Calculated properties

| formula | space group | case | functional | remark | result | experiment |
|---|---|---|---|---|---|---|
| FeAsO3 | Pnma, No. 62 | - | r2SCAN+U | - | magnetic moment 0.00 μB/atom | - |
| SnNi2Sc2 | Cmmm, No. 65 | - | r2SCAN | - | density 6.25 g/cm³; energy above competing phases 20 meV/atom; cohesive energy 4.71 eV/atom; states at Fermi level 0.60 per eV per atom | - |
| Al6Fe | Cmcm, No. 63 | (100) facet, non-spin-polarized | r2SCAN | - | work function 3.97 eV | - |
| Mn7P6O24 | P-1, No. 2 | - | r2SCAN+U | the magnetic order is undecided | largest atomic moment 4.32 μB; magnetisation 0.57 T; lead of parallel spins over the best other order -1 meV per magnetic atom | - |
| Ru2Sr2O7 | Fd-3m, No. 227 | - | r2SCAN | - | density 5.71 g/cm³; energy above competing phases 81 meV/atom; cohesive energy 5.17 eV/atom; states at Fermi level 0.22 per eV per atom | - |
| orthorhombic CrLuO3 | - | - | r2SCAN | - | largest atomic moment 2.34 μB; magnetisation 0.00 T; lead of parallel spins over the best other order -27 meV per magnetic atom | ordered moment 2.5 μB (orthorhombic perovskite, for Cr, neutron diffraction) |
| SnGaCo | Pnma, No. 62 | - | PBEsol+DMFT at 600 K with a fixed double counting, paramagnetic | - | paramagnet's gap by DMFT 0.0 eV; mass enhancement by DMFT 1.33; electronic heat capacity coefficient γ by DMFT, per formula unit 6.7 mJ/(mol K²); largest instantaneous local moment along one axis by DMFT 1.37 μB; paramagnet's largest lasting local moment along one axis by DMFT 0.16 μB | - |
| Zr6ZnBi2 | P-62m | - | r2SCAN | - | calculated band gap 0.00 eV | - |
| cubic BAs | F-43m, No. 216 | - | r2SCAN's bands and phonons, by Fröhlich's formula | - | Fröhlich coupling α of the more strongly coupled carrier, with r2SCAN's phonons 0.0 | - |
| Co2Na4Rb2O5 | P4_2/mnm, No. 136 | - | r2SCAN+rVV10 | - | formation energy -1.41 eV/atom | - |
| Mg3SrSi4O12 | C2, No. 5 | - | r2SCAN | - | volume 11.1 Å³/atom | - |
| alpha-Al2O3 | R-3c | - | G₀W₀@r2SCAN | - | least direct gap by G0W0 from r2SCAN 9.70 eV; excess of the least direct gap over the band gap by G0W0 from r2SCAN 0.00 eV | band gap 9.0 eV (sapphire, 300 K) |